DFT results

orthorhombic Ba2PtPd3Ga4 (C222, orthorhombic); DFT-PBEsol; lattice parameter a 6.296 Å; length of lattice vector b 6.302 Å; length of lattice vector c 10.36 Å
tetragonal Ba2F2BrI (P4mm, tetragonal), tellurium-for-bromine substitution, sublattice concentration 1/4; DFT-r2SCAN; substitutional energy 3.2 eV
ZrV4W (F-43m), neutral Zr-on-W antisite, 24-atom cell; HSEsol; electronic DOS in a window of about ±0.4 eV centered on the Fermi energy 1.007 states/eV per atom
monoclinic ordered Ga0.5Al0.5P0.5Sb0.5 (Cm, monoclinic), (010) face, 4.1 Å thick; DFT-HSE06; calculated band gap 2.3 eV